The reaction O-H* + HfCl4 → O-HfCl3* + HCl at a full inhibitor layer of pyrrole (bound by pyrrole + OH* → C4H4N* + H2O; 3.3 per nm²) on amorphous HfO2 with 6.7 OH per nm² (1.19 nm² cell, gas at 10 Pa) was studied in transition-state theory on r2SCAN+rVV10 (remark: not checked against measurements; from a constrained structure, not a true saddle; one patch of a glass that a learned potential made; the true top may be higher; with estimated vibrations), where its log10(net TOF / s⁻¹) at 150 °C, without competing reactions equals -2.0, its log10(net TOF / s⁻¹) at 250 °C, without competing reactions equals -1.9 and its log10(net TOF / s⁻¹) at 350 °C, without competing reactions equals -1.8.

Within DD-PBE0 on HSE06 geometries, a Cr-for-Si substitution (Cr$_{\mathrm{Si}}$) in β-Si$_3$N$_4$ (charge -2, spin 2, about Cs symmetry, nucleus: Si with 4 N at 1.64 to 1.76 Å, 2.93 Å from the atom with the most spin, mean of 2 alike) is found to have an integrated spin magnetization in the atom's Voronoi volume of 0.029 electrons.

interstitial H near the a-HfO$_2$/a-Al$_2$O$_3$ interface (1.9 Å from interface 2 in a-Al$_2$O$_3$, bonded to 1 O for q = +1 and to 2 Hf for q = -1) was studied in HISS (remark: one site in one model; the H stays a proton, with its electrons on the stack's own atoms; its depth differs with its charge; the same calculation in HSE06 missed its lab check), where its effective correlation energy U (negative for negative-U behavior), charge state 0 equals -2.24 eV.

HCl/In$_2$O$_3$(111) (bixbyite phase, coverage 10.1 nm⁻², clean starting surface) (A = 1.78 nm² per surface cell) was studied in r2SCAN+rVV10 (remark: a rebuilt layer, which a real surface needn't reach; from a provisional projection), where its average ICOHP of the intact In–O back bonds before surface modification (lifted surface In bonded to 5 added Cl) equals -4.77 eV and its ICOHP_avg of retained In–O back bonds following the modification step (lifted surface In coordinated by 5 introduced Cl) equals -2.47 eV.

Within HSE06 on r2SCAN geometries, an O atom (bonded to 3 In and 1 Ga at 1.95 to 2.62 Å) in amorphous InGaZnO4 of low density (4.75 g/cm³) (defect-free, quenched sample 5) (remark: such values missed their lab check; a learned potential made the glass) is found to have an oxygen-17 quadrupolar coupling C_Q of -3.80 MHz.

A C atom (in C10H23MoN3; bonded to 2 H and N) of the adsorbed product of the step O-Mo(NtBu)2(NMe2)* + O → O-Mo(NtBu)2(NMeCH2)* + OH (earlier: Mo(NtBu)2(NMe2)2 binds at O-H and loses NMe2 as HNMe2) on (101) surface of α-cristobalite SiO$_2$ with a single-silanol density of 4.9 nm⁻² (surface coverage 0.61 nm⁻²) was studied in r2SCAN on r2SCAN+rVV10 geometries (remark: the product may have lower forms; less sure, as electrons probably drifted into a level that the hole pulls down), where its final-state Bader charge of C, including the core-hole charge equals -0.57 e, its local spin moment of C in the presence of the core hole equals 0.24 Bohr magnetons and its adsorbate Bader electron gain in the core-hole state (overstates charge transfer) equals 0.16.

Within B3LYP-D4/C-PCM, the first transition state for hydrolysis of the Ge-O bond of the GeO$_2$ cluster model GeCl$_3$-OGeH$_3$ in aqueous solution (3 further explicit waters, in pure water, associative path; at this point: Ge-O forms) (remark: the vibrations don't confirm a saddle) is found to have a Ge–O distance to the leaving group of 1.741 Å, a magnitude of the imaginary wavenumber of 20 cm⁻¹, a length of the forming Ge–O bond of 2.952 Å and an angle of the bond being formed to the leaving-group bond of 74 deg.

Within r2SCAN+rVV10, EtSH adsorbed on bare Ge(100), with buckled dimers (p(2×2)) (adsorbed as the whole molecule, 0.78 per square nanometre) is found to have a shortest adsorbate–surface S–Ge distance of 2.45 Å and a largest S-H bond length change upon adsorption of 0.015 Å.

Within r2SCAN+rVV10, the reaction Si-O + H2O → Si-OH + H-O of one molecule with one Si-O bond in amorphous Si$_{28}$B$_6$P$_4$O$_{75}$ (BPSG, 3 B : 2 P : 14 Si) (saddle-point geometry for one typical bond, originally r(Si–O) = 1.62 Å, θ(Si–O–Si) = 143°, CN(attacked Si) = 4 O, CN(leaving O) = 2 Si) (remark: the glass is a bond-switching model) is found to have an internuclear distance r between the attacked silicon and the leaving oxygen of 1.91 Å, a Si–O distance (attacked atom to the molecule's O) of 1.75 Å, an O–H distance (O from the molecule, H the transferred atom) of 1.58 Å and a distance between the leaving-group oxygen and the transferring hydrogen of 1.02 Å.

monoclinic (P21/c) ZrO2 with Y on 6.25% of the cation sites and compensating vacancies on 1.56% of the O sites, with the dopants filling adjacent cation planes in turn, normal to the polar phase's b axis (stress-free, Zr30Y2O63 cell) was studied in r2SCAN+rVV10, where its average AIM (Bader) charge of Y equals 2.23 e, its average AIM (Bader) charge of Zr equals 2.68 e and its average AIM (Bader) charge of O equals -1.35 e.

Within RPBE-D3//r2SCAN+rVV10, TiCl4 adsorbed on chlorinated α-Al2O3(0001), with 5.1 terminal Cl and 5.1 bridging OH per nm² (adsorbed as the whole molecule, 0.73 per square nanometre) (remark: not checked against measurements) is found to have a binding energy to the surface (negative if bound) of -0.27 eV.

the gas-phase dissociative ionization e⁻ + TeH(tBu) → Te(tBu) + H⁺ + 2 e⁻ was studied in CCSD(T)//ωB97X-D3(BJ) (remark: not checked against measurements), where its thermochemical threshold at 0 K equals 16.33 eV.

wurtzite-type ZnO ((0001) film, biaxial in-plane strain of 0%) was studied in DFT-r2SCAN (remark: the same calculation in r2SCAN+rVV10 missed its lab check), where its basal-plane high-frequency permittivity ε$_∞$,11, 3 ∥ c equals 4.34 and its ε$_{zz}$^∞ (z ∥ c) equals 4.40.

The reaction O-H* + MoCl5 → O-MoCl4* + HCl at a full inhibitor layer of aniline (bound by aniline + OH* → C6H6N* + H2O; 4.2 per nm²), less one molecule per cell, on Cu$_2$O(100) with 5.6×10¹⁴ cm⁻² bridging OH (copper native oxide model) (slab cell with a surface area of 1.43 nm²) was studied in HSE06-D3(BJ)//r2SCAN+rVV10 (remark: not checked against measurements; an unconfirmed saddle; its electronic state is in doubt; the adsorbed precursor is ionized, so this holds only at about one per cell), where its activation barrier relative to the adsorbed state equals 1.28 eV.

the gas-phase reaction Sn(NMe2)3(OH) → Sn(NMe2)3 + OH was studied in ωB97M(2)//PBE0-D3(BJ) (remark: not checked against measurements), where its bond-breaking enthalpy at 298 K equals 368.5 kJ/mol.

SiClN(CH$_3$)$_2$ on the Si-terminated (111) surface of NiSi$_2$ was studied in rev-vdW-DF2, where its q$_{ads}$ (Bader) equals -0.27 e, its adsorption-induced work function change at a coverage of one adsorbate per 1.15 nm² equals -0.45 eV and its ω$_{max}$ of the adsorbate (harmonic) equals 3024 cm⁻¹.